- NaLiSeO4 (F-43m): WC volume per atom 19.0 Å³/atom
- MgY2Ni2 (Immm), at 1.5 GPa: r2SCAN+SOC volume per atom 19.5 Å³/atom